We ran DFT-HSE06 on NaBa4Bi3O12 (Im-3m) and found that its calculated band gap is 2.09 eV.
We ran DFT-HSE06 on NaCuTiSeS2 (Cmcm) and found that its calculated band gap is 0.17 eV.
When Cs3 Pu2 S6 Zr1 (#12) is calculated with DFT-HSE06, the calculated band gap is 0.00 eV.
When Br8 Mg3 V1 (#166) is calculated with DFT-HSE06, the calculated band gap is 4.26 eV.
When Tl4AgZn3F12 (Im-3m) is calculated with DFT-HSE06, the calculated band gap is 1.44 eV.
We ran DFT-HSE06 on CsCrV2O7 (P2/c) and found that its calculated band gap is 3.13 eV.
When NaH (Pm-3m) is calculated with DFT-HSE06, the calculated band gap is 1.88 eV.
We ran DFT-HSE06 on F12 Fr2 Mo3 Na1 (#166) and found that its calculated band gap is 3.48 eV.
We ran DFT-r2SCAN on In3 Mg2 Ni3 (#193) and found that its calculated band gap is 0.00 eV.
We ran DFT-HSE06 on Cs1 Na2 P1 S4 (#121) and found that its calculated band gap is 3.79 eV.
We ran DFT-HSE06 on Cr2 K2 Mn1 S6 (#12) and found that its calculated band gap is 1.26 eV.
When BiSb2 (C2/m) is calculated with r²SCAN+rVV10, the calculated band gap is 0.00 eV.